First-principles data

DFT-PBEsol gives Mn on Si's site in TiSi2 [Fddd] (with a the shortest axis and c the longest) a m_loc(Mn defect), sign relative to the total moment of the cell of 2.54 μB.